crystal & space group & case & functional & remark & result \\
\hline
wurtzite gallium(III) nitride & - & Li(Ga)–S(N) center, net spin 2 μB at charge +1 and 1 μB at charge 0 & DD-r2SCAN & from an extrapolated curve; such barriers missed their lab check, and real ones can be far lower & electron capture barrier Eb (classical, CCD, initial charge state q = +1) 1.56 eV; ΔEb for e⁻ capture (Marcus), initial charge state +1 2.01 eV; Eb,p (classical, CC diagram, q = 0 before capture) 0.00 eV; ΔEb for h⁺ capture (Marcus), initial charge state 0 0.00 eV \\
gas-phase dissociative electron attachment e⁻ + Ge(MeCp)2 → Ge(MeCp)⁻ (rearranged) + MeCp & - & - & PBE0-D3(BJ)//ωB97X-D3(BJ) & not checked against measurements & thermodynamic energy threshold E_thr at 0 K 2.06 eV \\
monoclinic hafnia & P21/c, monoclinic & W(i) defect, net spin 0 μB at charge 0 and 1 μB at charge -1 & DD-r2SCAN & the spin is unsure & E(0/-) - E_VBM 5.53 eV; E_CBM - E(0/-) 1.05 eV \\
4H-SiC & P63mc & H on C's site, 4H polytype, quasi-cubic (k) C site, charge -1, H relaxed off the site, no free-carrier scattering, averaged over directions & PBEsol (partly with r2SCAN force constants) + T-matrix and Boltzmann transport & the same calculation in r2SCAN missed its lab check on dopants that give free carriers; the defect's scattering is probably a little low; rough, as it's largely extrapolated to long waves; from a small supercell, whose images affect the defect strongly; rough, as a distortion around the defect is nearly unstable & phononic thermal conductivity at room temperature with 1 × 10²¹ defects per cubic centimetre 28.7 W/m·K \\
decomposition of CH3CCCCH2* to CH3CC* + CH2C* on the (110) face of RhAl terminated by both aluminum and rhodium and carrying 15.8 Al adatoms per square nanometer & - & 1.01 nm² cell & r2SCAN+rVV10//rev-vdW-DF2 & not checked against measurements; the surface itself rearranges & reaction energy with each species adsorbed separately -0.17 eV \\
the reaction Mo(C6H6)2* → Mo(cyclo[CCHCHCHCHCH])(C6H6)* + H* on Si-terminated tetragonal MoSi2(112) precovered with 1.2 C6H6 per nm² & - & 1.65 nm² cell & RPBE//rev-vdW-DF2 & - & transition-state energy referenced to the vapour-phase reactant 1.83 eV \\
dititanium nitride & P42/mnm, tetragonal & diffusion of interstitial I, in the fastest direction, along [001], under 1 bar each of HI and H2, as if the solution stayed dilute and no compound formed & PBEsol + harmonic transition-state theory on rescaled r2SCAN geometries and vibrations & not checked against measurements; the lowest interstitial has a host atom off its site, which may take a high barrier to reach; in the undisturbed crystal it would dissolve less, bind to vacancies more strongly and perhaps move faster; the small cell strains the interstitial, raising its energy; the small cell strains the saddle, raising its energy; one saddle of the network is mostly a move of host atoms, with an assumed prefactor; reaching this path from the most stable site may cost more & log₁₀ of the permeability Φ (atoms m⁻¹ s⁻¹) at 100 °C -76.9; log₁₀ of the permeability Φ (atoms m⁻¹ s⁻¹) at 400 °C -35.5; log₁₀ of the permeability Φ (atoms m⁻¹ s⁻¹) at 800 °C -16.2 \\
adsorbate-free Mo(110) & - & band of the antisymmetric N-H stretch of NH2 bonded to two Mo (one mode per cell) at the reacting site before the step NH2* → NH* + H* (earlier: NH2 is adsorbed alone), 1.1 nm² cell & rev-vdW-DF2 & such values missed their lab check in r2SCAN+rVV10 & harmonic vibrational frequency 3386 cm⁻¹ \\
amorphous InGaZnO4 quenched at 3 K/ps & - & 96 O atoms, defect-free, quenched sample 6 & LAK on r2SCAN geometries & such values missed their lab check; a learned potential made the glass & all-site mean magnitude of C_Q (e²qQ/h) for ¹⁷O 3.40 MHz; average absolute ¹⁷O NQCC (C_Q) across the 47 sites bonded to 3 metal cations 4.41 MHz; average absolute ¹⁷O NQCC (C_Q) across the 49 sites bonded to 4 metal cations 2.44 MHz \\
CuAl2 & I4/mcm & Sc on Al's site & RPBE on r2SCAN geometries & not checked against measurements & Sc impurity formation energy, referenced to bulk Sc and bulk Al -0.71 eV \\
F⁻-mediated splitting of TaO(OH)2-OTaO(OH)2 (Ta2O5 model cluster) at its Ta–O bond under aqueous conditions & - & no further explicit waters, etchant at 1 mol/L, a path on which the metal first binds the new group & r2SCAN-D4/SMD//B3LYP-D4 & this method missed its lab check; includes the metal's uptake of water; the metal may hold too few waters; with so few waters the separated reactants lie too high, so the etchant seems too reactive; forms with a further bridge, which can be much lower, were left out & ΔG of the reactant complex vs. separated reactants (25 °C) -67.2 kJ/mol; ΔG of TS1 for Ta-F bond formation at 25 °C with respect to the separate reactants -55.5 kJ/mol; relative Gibbs energy ΔG of the intermediate (bond uncleaved, incoming non-water group bound to the metal, 25 °C, separated reactants as zero) -128.6 kJ/mol; ΔG(isolated reactants → transition state 2) for cleavage of the Ta–O bond at 25 °C -54.1 kJ/mol; ΔGPC relative to isolated reactants (T = 25 °C) -58.5 kJ/mol \\
ordered Hf0.5Zr0.5O2 & P21, monoclinic & Li(Hf) defect, an ordered alloy & r2SCAN with HSE06 band edges & - & zero-phonon line for electron capture in charge state -1 3.88 eV; Franck-Condon shift dFC for capture of an electron by a center of charge -1 3.58 eV; classical activation energy for non-radiative electron capture by a centre of charge -1 0.01 eV \\
a-SiO2 (4.1 OH/nm²) & - & O atom (in BHO; bonded to H and B; accepting an H bond from O, donating an H bond to O) of the adsorbed product of the step O-H* + O-B(OH)2* → (O)2B(OH)* + H2O (earlier: BCl3 binds at O-H and loses Cl as HCl, then H2O replaces the grafted group's Cl with OH, releasing HCl (twice)), coverage 0.69 per nm² & PBEsol ΔSCF on r2SCAN+rVV10 geometries & not checked against measurements; one small patch, and a learned potential made the glass; the surface is metastable, as it has a lower form; the product may have lower forms & O 1s binding energy shift relative to O bonded to 2 H in gas-phase H2O -1.09 eV \\
the aqueous oxidation of the Si-H bond of SiH(NH2)2-H (a cluster model of hydrogen-rich nitride or polysilazane) by H2O2 & - & 3 further explicit waters, etchant at 1 mol/L, multistep oxidation & ωB97M-V/SMD//B3LYP-D4 & this method missed its lab check; probably too high, as this functional overestimates saddles with a long O-O bond & Gibbs energy of the fifth transition state relative to the separated reactants (H-O forms, Si-H breaks and O-O breaks, 25 °C) 21.0 kJ/mol \\
theta-TaN(0001) terminated by Ta & - & ordered monolayer of the carboxylic acid C5H10O2 (R-COOH → RCOO* + ½ H2, R = butyl), 5.38 molecules per nm², 2 per cell & BEEF-vdW on rev-vdW-DF2 geometries & this kind of calculation missed its lab check; such changes were mostly too negative; a carboxylate has bent over, and binds through its carbon too & Φ_coated − Φ_uncoated -1.59 eV \\
amorphous oxide with a metal composition of In:Ga:Zn = 2:1:2 & - & nearest metal to an H on metal at interstitial H (charge -1) & r2SCAN ΔSCF & not checked against measurements; a learned potential made the glass; some sites include a lasting rearrangement of the glass; most sites probably have a lower form & Ga 2p binding energy shift scatter (1σ, 5 sites where the selected atom is Ga) 0.17 eV; Zn 2p binding energy shift scatter (1σ, 16 sites where the selected atom is Zn) 0.32 eV \\